First-principles data

| compound | symmetry | method | D(E) averaged from about 0.2 eV below to about 0.2 eV above EF [states/eV per atom] |
|---|---|---|---|
| InBiSb2S6 | Imm2 | r2SCAN | 0.352 |
| CaMgIn | P4/nmm | MS-PBEl | 0.471 |